* shorted FeCAP made of (001)-oriented Pca21 Hf₀.₅Zr₀.₅O₂ and (100)-oriented, oxygen-terminated RuO₂ electrodes, 8 cation planes thick, ordered alloy, rutile RuO2 strained to fit the film, abrupt single-domain model, polarization counted from cubic fluorite, polarized from bottom to top, with one O vacancy in the outermost layer at the top interface, one per 79 Å², neutral cell: spin-polarized r²SCAN+rVV10 on geometries relaxed without spin (remark: not checked against measurements; an energy is sensitive to spin; the film became distorted at an interface) uncorrected E_vac relative to O₂ at 0 K 3.19 eV
* (111)-oriented polar orthorhombic Hf₀.₅Zr₀.₅O₂ (space group Pca2_1) between short-circuited (0001)-oriented ruthenium electrodes, 6 cation planes thick, ordered alloy, hcp Ru strained to fit the film, abrupt single-domain model, polarization counted from cubic fluorite, polarized from bottom to top, with one O vacancy just above cation plane 5 from the bottom (by its place in the cubic fluorite), on a site that is fourfold in the bulk, one per 45 Å², neutral cell: LDA on r²SCAN+rVV10 geometries (remark: not checked against measurements) uncorrected E_vac relative to O₂ at 0 K 6.12 eV
* (001)-oriented polar orthorhombic Hf₀.₅Zr₀.₅O₂ (space group Pca2_1) between short-circuited (110)-oriented molybdenum electrodes, 8 cation planes thick, ordered alloy, bcc Mo strained to fit the film, abrupt single-domain model, polarization counted from cubic fluorite, polarized from bottom to top, with one O vacancy between cation planes 3 and 4 from the bottom, on a site that is threefold in the bulk, one per 79 Å², neutral cell: RPBE on r²SCAN+rVV10 geometries (remark: not checked against measurements; the defect is spread over several sites; includes a change in the film far from the defect) uncorrected E_vac relative to O₂ at 0 K 5.15 eV
* a shorted capacitor of polar (Pca21) Hf0.5Zr0.5O2 (001) between Ti-ended TiN(111) electrodes, 8 cation planes thick, ordered alloy, rock-salt TiN strained to fit the film, abrupt single-domain model, polarization counted from cubic fluorite, polarized from bottom to top, with one O vacancy between cation planes 4 and 5 from the bottom, on a site that is fourfold in the bulk, one per 79 Å², neutral cell: r²SCAN+rVV10 (remark: not checked against measurements; the film became distorted at an interface) uncorrected E_vac relative to O₂ at 0 K 6.51 eV, Bader electron transfer from the defect to the bottom electrode atoms -0.02, number of electrons donated by the defect to the top electrode's own atoms (Bader analysis) -0.01
* Pca2_1 Hf₀.₅Zr₀.₅O₂(111) ferroelectric capacitor with Pt(111) electrodes under short-circuit boundary conditions, 6 cation planes thick, ordered alloy, fcc Pt strained to fit the film, abrupt single-domain model, polarization counted from cubic fluorite, polarized from bottom to top, with one O vacancy just above cation plane 1 from the bottom (by its place in the cubic fluorite), on a site that is fourfold in the bulk, one per 45 Å², neutral cell: PBEsol on r²SCAN+rVV10 geometries (remark: not checked against measurements; an electrode reconstructed) uncorrected E_vac relative to O₂ at 0 K 3.40 eV
* (111)-oriented polar orthorhombic ZrO₂ (space group Pca2_1) between short-circuited (0001)-oriented ruthenium electrodes, 6 cation planes thick, hcp Ru strained to fit the film, abrupt single-domain model, polarization counted from cubic fluorite, polarized from bottom to top, with one O vacancy in the outermost layer at the top interface, one per 46 Å², neutral cell: RPBE on r²SCAN+rVV10 geometries (remark: not checked against measurements) uncorrected E_vac relative to O₂ at 0 K 3.32 eV
* short-circuited MoSi₂/o-Hf₀.₅Zr₀.₅O₂/MoSi₂ heterostructure (polar Pca2_1 phase, Si-terminated electrodes, all layers (001)-oriented), 8 cation planes thick, ordered alloy, tetragonal MoSi2 strained to fit the film, abrupt single-domain model, polarization counted from cubic fluorite, polarized from bottom to top, with one O vacancy in the outermost layer at the top interface, one per 53 Å², neutral cell: RPBE on r²SCAN+rVV10 geometries (remark: not checked against measurements) uncorrected E_vac relative to O₂ at 0 K 3.94 eV
* Pca2_1 Hf₀.₅Zr₀.₅O₂(111) ferroelectric capacitor with Rh(111) electrodes under short-circuit boundary conditions, 6 cation planes thick, ordered alloy, fcc Rh strained to fit the film, abrupt single-domain model, polarization counted from cubic fluorite, polarized from bottom to top, with one O vacancy just above cation plane 5 from the bottom (by its place in the cubic fluorite), on a site that is threefold in the bulk, one per 45 Å², neutral cell: LDA on r²SCAN+rVV10 geometries (remark: not checked against measurements; the defect is spread over several sites) uncorrected E_vac relative to O₂ at 0 K 5.05 eV